DFT results

Compound  System  Theory  Remark  Result
O vacancy in the vicinity of the a-InGaZn<sub>4</sub>O<sub>7</sub>/a-Al<sub>2</sub>O<sub>3</sub> interface  2.2 Å into the amorphous InGaZn4O7 from interface 1, at a site bonded to 4 Zn  HSE  one site in one model  total spin magnetisation in charge state 0 0.00 Bohr magnetons; shortest Zn-Zn distance across the vacancy in charge state 0 2.61 Å
V_N near the Al<sub>0.25</sub>Ga<sub>0.75</sub>N/GaN(0001) interface, with the Al<sub>0.25</sub>Ga<sub>0.75</sub>N pseudomorphic  4.1 Å into the Al0.25Ga0.75N from interface 2, the N face, (000-1), of GaN against Al0.25Ga0.75N, at a site bonded to 1 Al + 3 Ga  HSE  one site in one model  total spin magnetisation in charge state +1 0.00 Bohr magnetons; shortest Ga-Ga distance across the vacancy in charge state +1 3.17 Å
H interstitial near the Si(001) interface with Si<sub>2</sub>N<sub>2</sub>O  4.5 Å into the amorphous Si2N2O from interface 2, bonded to 1 N at charge +1, bonded to 2 Si at charge -1  HSE  one site in one model; its depth differs with its charge  total spin magnetisation in charge state +1 0.00 Bohr magnetons; distance from the H atom to its nearest bonded neighbor, N, in the +1 charge state 1.011 Å; intrinsic atomic orbital (IAO) partial charge of H in charge state +1 0.32 e
a vacancy of Mo beside a vacancy of Se in free-standing monolayer 2H-MoSe2  -  HSE  the spin is unsure; may be a broken-symmetry spin state; such sites, shapes and spins missed their lab check  spin magnetic moment per supercell, charge state 0 0.0 Bohr magnetons
O vacancy decorated with NH near the interface of amorphous HfO<sub>2</sub> on amorphous In<sub>2</sub>O<sub>3</sub>  1.0 Å into the amorphous HfO2 from interface 1  HSE  one site in one model; the passivant doesn't stay bonded at the defect; its depth differs with its charge  total spin magnetisation in charge state +3 1 Bohr magnetons; largest local magnetic moment by Hirshfeld analysis, on N, charge state +3 0.63 Bohr magnetons
O_i point defect near the interface of a-SiO<sub>2</sub> on a-InGaZnO<sub>4</sub>  1.7 Å into the amorphous InGaZnO4 from interface 2, bonded to 1 O at charge +2, bonded to 1 Ga + 1 In + 1 Zn at charge -2  HSE  one site in one model  total spin magnetisation in charge state 0 0.00 Bohr magnetons; length of the shortest bond formed by the O atom, with O, in the 0 charge state 1.448 Å; intrinsic atomic orbital (IAO) partial charge of O in charge state 0 -0.55 e
Sn on In's site with added H near the interface of amorphous Al2O3 on bixbyite In2O3(001)  0.9 Å into the bixbyite In2O3 from interface 1  HSE  one site in one model; the passivant doesn't stay bonded at the defect; its depth differs with its charge  total spin magnetisation in charge state +1 1 Bohr magnetons; largest local magnetic moment by Hirshfeld analysis, on H, charge state +1 0.42 Bohr magnetons
O_i point defect near the interface of a-Al<sub>2</sub>O<sub>3</sub> on a-InGa<sub>3</sub>Zn<sub>2</sub>O<sub>8</sub>  6.4 Å into the amorphous InGa3Zn2O8 from interface 2, bonded to 1 O at charge +2, bonded to 1 Ga + 2 In + 1 Zn at charge -2  HSE  one site in one model  total spin magnetisation in charge state +1 1 Bohr magnetons; length of the shortest bond formed by the O atom, with O, in the +1 charge state 1.296 Å; intrinsic atomic orbital (IAO) partial charge of O in charge state +1 -0.28 e; largest local magnetic moment by Hirshfeld analysis, on O, charge state +1 0.54 Bohr magnetons
O vacancy with added Cl near the amorphous Al<sub>2</sub>O<sub>3</sub>/amorphous InGaZnO<sub>4</sub> interface  6.4 Å into the amorphous InGaZnO4 from interface 1  HSE  one site in one model  total spin magnetisation in charge state +2 1 Bohr magnetons; distance from the Cl atom to its nearest bonded neighbor, Zn, in the +2 charge state 2.462 Å; intrinsic atomic orbital (IAO) partial charge of Cl in charge state +2 -0.28 e; largest local magnetic moment by Hirshfeld analysis, on O, charge state +2 0.68 Bohr magnetons
an O vacancy near the interface of Al2O3 on Al0.25Ga0.75N(0001)  3.0 Å into the amorphous Al2O3 from interface 1, the Ga face, (0001), of Al0.25Ga0.75N against Al2O3, at a site bonded to 4 Al  HSE  one site in one model  total spin magnetisation in charge state +1 1 Bohr magnetons; shortest Al-Al distance across the vacancy in charge state +1 2.62 Å; largest local magnetic moment by Hirshfeld analysis, on Al, charge state +1 0.19 Bohr magnetons
vacant O site near the junction of SiO<sub>2</sub> with the (001) surface of Si  0.6 Å into the amorphous SiO2 from interface 2, at a site bonded to 2 Si  HSE  one site in one model  total spin magnetisation in charge state +2 0.00 Bohr magnetons; shortest Si-Si distance across the vacancy in charge state +2 4.70 Å
substitutional silicon defect (Si_C) near the SiO<sub>2</sub>-on-SiC interface (4H polytype, (1-100) plane)  0.2 Å into the amorphous SiO2 from interface 1, at a site bonded to 1 O + 3 Si  HSE  one site in one model  total spin magnetisation in charge state -1 1 Bohr magnetons; distance from the Si atom to its nearest bonded neighbor, O, in the -1 charge state 1.692 Å; intrinsic atomic orbital (IAO) partial charge of Si in charge state -1 0.19 e; largest local magnetic moment by Hirshfeld analysis, on Si, charge state -1 0.30 Bohr magnetons
one P atom on free-standing monolayer h-BN with a divacancy  where it lands  rev-vdW-DF2 on r2SCAN+rVV10 geometries  bonds of the sheet break open  M<sub>tot</sub> (spin) 1 Bohr magnetons
O vacancy close to the o-Hf<sub>0.5</sub>Zr<sub>0.5</sub>O<sub>2</sub>(100)/a-SiO<sub>2</sub> heterointerface  0.3 Å into the orthorhombic Hf0.5Zr0.5O2 from interface 1, at a site bonded to 1 Hf + 1 Si + 1 Zr  HSE  one site in one model  total spin magnetisation in charge state -2 0.00 Bohr magnetons; shortest interatomic distance across the vacant site, Si-Hf, for charge state q = -2 2.60 Å
substitutional defect Cl_S in an unsupported 2H-WS<sub>2</sub> sheet one monolayer thick  -  HSE  such sites, shapes and spins missed their lab check  spin magnetic moment per supercell, charge state +1 0.0 Bohr magnetons; d<sub>NN</sub>(Cl–W), q = +1 2.46 Å; Cl Bader charge, charge state +1 -0.53 e; spin magnetic moment per supercell, charge state 0 1 Bohr magnetons; d<sub>NN</sub>(Cl–W), q = 0 2.48 Å; Cl Bader charge, charge state 0 -0.56 e
an O vacancy near the interface of Hf0.5Zr0.5O2/SiO2 on Si(001)  0.4 Å into the amorphous SiO2 from interface 3, the second interface of SiO2 with Hf0.5Zr0.5O2, at a site bonded to 1 Hf + 1 Si + 1 Zr  HSE  one site in one model  total spin magnetisation in charge state +2 0.00 Bohr magnetons; shortest interatomic distance across the vacant site, Si-Zr, for charge state q = +2 3.67 Å
an adatom of H on free-standing monolayer 2H-MoTe2  -  HSE  the same atoms are lower as another defect; the spin is unsure; may be a broken-symmetry spin state; such sites, shapes and spins missed their lab check  spin magnetic moment per supercell, charge state -1 0.0 Bohr magnetons
substitutional defect La_Mo in an unsupported 2H-MoS<sub>2</sub> sheet one monolayer thick  -  HSE  the spin is unsure; such sites, shapes and spins missed their lab check  spin magnetic moment per supercell, charge state +1 2 Bohr magnetons
O vacancy with added N near the amorphous HfO<sub>2</sub>/amorphous InGa<sub>3</sub>Zn<sub>2</sub>O<sub>8</sub> interface  0.2 Å into the amorphous HfO2 from interface 1  HSE  one site in one model  total spin magnetisation in charge state +3 2 Bohr magnetons; distance from the N atom to its nearest bonded neighbor, O, in the +3 charge state 1.229 Å; intrinsic atomic orbital (IAO) partial charge of N in charge state +3 -0.16 e; largest local magnetic moment by Hirshfeld analysis, on N, charge state +3 1.01 Bohr magnetons
Ge_Sn in free-standing monolayer SnO  -  HSE  such sites, shapes and spins missed their lab check  spin magnetic moment per supercell, charge state 0 0.0 Bohr magnetons; d<sub>NN</sub>(Ge–O), q = 0 1.94 Å; Ge Bader charge, charge state 0 1.31 e; spin magnetic moment per supercell, charge state -1 1 Bohr magnetons; d<sub>NN</sub>(Ge–O), q = -1 1.87 Å; Ge Bader charge, charge state -1 1.30 e
SiO<sub>2</sub> on Si<sub>0.75</sub>Ge<sub>0.25</sub>(001) with the in-plane lattice parameter of the Si<sub>0.75</sub>Ge<sub>0.25</sub> fixed to that of Si  Si dangling bond (backed by two Si and one Ge, a model of the Pb1 centre) near the interface, 1.0 Å into the Si0.75Ge0.25 from interface 1  HSE  one site in one model  total spin magnetisation in charge state 0 1 Bohr magnetons; length of the shortest bond formed by the Si atom, with Si, in the 0 charge state 2.317 Å; intrinsic atomic orbital (IAO) partial charge of Si in charge state 0 -0.09 e; largest local magnetic moment by Hirshfeld analysis, on Si, charge state 0 0.57 Bohr magnetons
N vacancy near the interface of SiO<sub>2</sub> on Si<sub>3</sub>N<sub>4</sub>  2.4 Å into the amorphous Si3N4 from interface 2, at a site bonded to 3 Si  HSE  one site in one model  total spin magnetisation in charge state 0 1 Bohr magnetons; shortest Si-Si distance across the vacancy in charge state 0 2.51 Å; largest local magnetic moment by Hirshfeld analysis, on Si, charge state 0 0.29 Bohr magnetons
interstitial H near the interface of amorphous Al2O3 on amorphous In3GaZn2O8  2.8 Å into the amorphous In3GaZn2O8 from interface 1, bonded to 1 O at charge +1, bonded to 1 In + 1 Zn at charge -1  HSE  one site in one model  total spin magnetisation in charge state 0 1 Bohr magnetons; distance from the H atom to its nearest bonded neighbor, Zn, in the 0 charge state 1.826 Å; intrinsic atomic orbital (IAO) partial charge of H in charge state 0 -0.04 e; largest local magnetic moment by Hirshfeld analysis, on H, charge state 0 0.42 Bohr magnetons
an O dangling bond (backed by two Hf) near the interface of amorphous HfO2 on monolayer WS2  1.2 Å into the amorphous HfO2 from interface 1  HSE06+D3(BJ)  one site in one model  total spin magnetisation in charge state +1 0.00 Bohr magnetons; length of the shortest bond formed by the O atom, with O, in the +1 charge state 1.464 Å; intrinsic atomic orbital (IAO) partial charge of O in charge state +1 -0.43 e
N dangling bond (backed by three Ga) with O in place of the N near the interface of Al2SiO5 on GaN(0001)  1.2 Å into the GaN from interface 2, the N face, (000-1), of GaN against Al2SiO5  HSE  one site in one model  total spin magnetisation in charge state 0 0.00 Bohr magnetons; distance from the O atom to its nearest bonded neighbor, Ga, in the 0 charge state 1.89 Å; intrinsic atomic orbital (IAO) partial charge of O in charge state 0 -0.73 e
an adatom of Se on the Se face on free-standing monolayer MoSSe (Janus 2H)  -  HSE  such sites, shapes and spins missed their lab check  spin magnetic moment per supercell, charge state 0 0.0 Bohr magnetons; spin magnetic moment per supercell, charge state -1 1 Bohr magnetons
Ga dangling bond (backed by two Sb and one O) with added H near the interface of Al2O3 on Ga-terminated GaSb(001)  0.0 Å into the GaSb from interface 1, the upper cation-terminated (001) face of GaSb against Al2O3  HSE  one site in one model  total spin magnetisation in charge state 0 0.00 Bohr magnetons
substitutional defect Zn_Sn in an unsupported 1T-SnS<sub>2</sub> sheet one monolayer thick  -  HSE  such sites, shapes and spins missed their lab check  spin magnetic moment per supercell, charge state +2 0.0 Bohr magnetons; d<sub>NN</sub>(Zn–S), q = +2 2.29 Å; Zn Bader charge, charge state +2 0.96 e; spin magnetic moment per supercell, charge state +1 1 Bohr magnetons; d<sub>NN</sub>(Zn–S), q = +1 2.32 Å; Zn Bader charge, charge state +1 0.97 e
an O vacancy near the interface of monoclinic HfO2(001) on amorphous SiO2  5.9 Å into the monoclinic HfO2 from interface 2, at a site bonded to 3 Hf  HSE  one site in one model  total spin magnetisation in charge state -1 1 Bohr magnetons; shortest Hf-Hf distance across the vacancy in charge state -1 3.14 Å; largest local magnetic moment by Hirshfeld analysis, on Hf, charge state -1 0.33 Bohr magnetons
substitutional defect Cr_Zr in an unsupported 1T-ZrS<sub>2</sub> sheet one monolayer thick  -  HSE  such sites, shapes and spins missed their lab check  spin magnetic moment per supercell, charge state +2 2 Bohr magnetons; d<sub>NN</sub>(Cr–S), q = +2 2.21 Å; Cr Bader charge, charge state +2 1.44 e; spin magnetic moment per supercell, charge state +1 3 Bohr magnetons; d<sub>NN</sub>(Cr–S), q = +1 2.34 Å; Cr Bader charge, charge state +1 1.40 e
vacant O site near the junction of Al<sub>2</sub>O<sub>3</sub> with the (001) surface of Si  4.3 Å into the amorphous Al2O3 from interface 1, the upper (001) face of Si against Al2O3, at a site bonded to 3 Al  HSE  one site in one model  total spin magnetisation in charge state +2 0.00 Bohr magnetons; shortest Al-Al distance across the vacancy in charge state +2 3.41 Å
interstitial H near the interface of SiO2 on Si0.5Ge0.5(001) strained to Si  5.6 Å into the amorphous SiO2 from interface 1, bonded to 1 O at charge +1, bonded to 1 Si at charge -1  HSE  one site in one model  total spin magnetisation in charge state +1 0.00 Bohr magnetons; distance from the H atom to its nearest bonded neighbor, O, in the +1 charge state 1.049 Å; intrinsic atomic orbital (IAO) partial charge of H in charge state +1 0.39 e